First-principles data

RbTa2N3 (space group P-3m1) by r²SCAN -> crystallographic density D$_x$ 10.24 g/cm³, signed distance to the hull of all other phases (positive above) 216 meV/atom, atomisation energy per atom 6.15 eV/atom, total density of states (TDOS) at E$_F$ 0.13 per eV per atom